First-principles data

4H-SiC (P63mc), Sn on Si's site, 4H polytype, hexagonal (h) Si site, neutral / PBEsol (partly with r2SCAN force constants) + T-matrix (remark: not checked against measurements; from a small supercell, whose images affect the defect strongly) / f_res,min from the phonon scattering phase shifts, sharp or broad resonance 4.6 THz